Calculated properties

Task: estimate the r2SCAN+rVV10 result for YScGe2 [Amm2].
Answer: modulus of elasticity in shear 62 GPa and Young's modulus of elasticity 152 GPa